Simulation summary

crystal; case; theory; remark; result
amorphous HfO2 with 6.7 OH/nm²; reaction O-H* + GeCl4 → O-GeCl3* + HCl, 1.19 nm² cell, gas at 10 Pa; transition-state theory on rev-vdW-DF2//r²SCAN+rVV10; "not checked against measurements; one patch of a glass that a learned potential made"; "Arrhenius activation energy of desorption of the gaseous product (250 °C) 0.22 eV; log10 of the rate constant of desorption of the gaseous product in s⁻¹ (250 °C) 12.4"
a-Al2O3 with 7.2 F/nm²; "reaction F* + HfCl4 → Cl* + HfFCl3 at a full inhibitor layer of (dimethylamino)trimethylsilane (bound by SiMe3(NMe2) → SiMe3(NMe2)*; 0.9 per nm²), 1.11 nm² cell, gas at 10 Pa"; transition-state theory on optB88-vdW//r²SCAN+rVV10; "not checked against measurements; one patch of a glass that a learned potential made; the slab has a lower form; with estimated vibrations"; "Arrhenius activation energy of desorption of the gaseous product (250 °C) 1.27 eV; log10 of the rate constant of desorption of the gaseous product in s⁻¹ (250 °C) 5.5"
(101) face of α-cristobalite (SiO2) bearing 4.9 single silanol groups per square nanometer; reaction O-H* + Hf(NEtMe)4 → O-Hf(NEtMe)3* + HNEtMe (Hf(NEtMe)4 = tetrakis(ethylmethylamido)hafnium), 1.63 nm² cell, gas at 10 Pa; transition-state theory on r²SCAN+rVV10; "not checked against measurements; an upper limit"; "Arrhenius activation energy of desorption of the gaseous product (250 °C) 0.70 eV; log10 of the prefactor of desorption of the gaseous product in s⁻¹ (250 °C) 19.3; log10 of the rate constant of desorption of the gaseous product in s⁻¹ (250 °C) 12.5"
Si(100)-(2×1):Cl with one Cl per dimer atom; reaction Ru(PhEt)(Et-chd) → Ru(PhEt)* + Et-chd (Ru(PhEt)(Et-chd) = (1-ethyl-1,4-cyclohexadiene)(ethylbenzene)ruthenium), 1.18 nm² cell, gas at 10 Pa; transition-state theory on HSE06-D3(BJ)//r²SCAN+rVV10; not checked against measurements; "Arrhenius activation energy of desorption of the gaseous product (250 °C) 0.47 eV; log10 of the rate constant of desorption of the gaseous product in s⁻¹ (250 °C) 12.0"